First-principles data

crystal & space group & case & method & result & lab value \\
\hline
perovskite lanthanum tungsten nitride & - & - & DFT (r2SCAN) & density 9.34 g/cm³; energy above competing phases -93 meV/atom; cohesive energy 6.47 eV/atom & - \\
PdBa2O3 & No. 71 & - & DFT (r2SCAN) & density 6.78 g/cm³; energy above competing phases -59 meV/atom; cohesive energy 4.97 eV/atom & - \\
MgGeP2 & I-42d & - & DFT (r2SCAN) & density 2.99 g/cm³; energy above competing phases 4 meV/atom; cohesive energy 3.49 eV/atom & MgGeP2 (sphalerite, F-43m): density = 2.92 g/cm³ (298 K, X-ray) \\
Ti2CN & No. 166 & - & DFT (r2SCAN) & density 5.16 g/cm³; energy above competing phases 8 meV/atom; cohesive energy 6.94 eV/atom; states at Fermi level 0.33 per eV per atom & - \\
Cd4SeS3 & No. 31 & - & DFT (r2SCAN) & density 4.95 g/cm³; energy above competing phases 2 meV/atom; cohesive energy 2.76 eV/atom & - \\
magnesium chromate & No. 63 & - & r2SCAN+rVV10 & density 3.28 g/cm³; energy above competing phases -100 meV/atom; cohesive energy 5.14 eV/atom & - \\
orthorhombic calcium titanate & No. 62 & - & DFT (r2SCAN) & density 4.05 g/cm³; energy above competing phases -32 meV/atom; cohesive energy 6.51 eV/atom & density = 3.98 g/cm³ (298 K) \\
Ni4Ga3Ge & R3 & - & DFT (r2SCAN) & density 8.73 g/cm³; energy above competing phases 12 meV/atom; cohesive energy 4.23 eV/atom; states at Fermi level 0.24 per eV per atom & - \\
B2 RuTi & - & nonmagnetic calculation & DFT (r2SCAN) & density 8.58 g/cm³; cohesive energy 6.33 eV/atom; states at Fermi level 0.226 per eV per atom & - \\
Nb3AsTe3 & P63/m & - & DFT (r2SCAN) & density 7.16 g/cm³; energy above competing phases -13 meV/atom; cohesive energy 4.78 eV/atom; states at Fermi level 0.35 per eV per atom & - \\
ZnMg3Te4 & No. 215 & - & DFT (r2SCAN) & density 4.15 g/cm³; energy above competing phases 15 meV/atom; cohesive energy 2.88 eV/atom & - \\
Fe4MnTi & No. 216 & - & DFT (r2SCAN) & density 7.01 g/cm³; energy above competing phases -8 meV/atom; cohesive energy 4.55 eV/atom; states at Fermi level 0.43 per eV per atom & - \\